DFT results

When cubic NiV2 (#225) is calculated with DFT (PBE), the mean atomic volume is 14.5 A^3/atom.